DFT results

Pb$_{3}$Si$_{5}$ (R3m) was studied in DFT (PBEsol), where its mean atomic volume equals 26.9 Å^3/atom.
Al$_{2}$AuCuO$_{4}$ (P$\bar{6}$m2) (1/1 SL) was studied in DFT (PBEsol), where its mean atomic volume equals 10.5 Å^3/atom.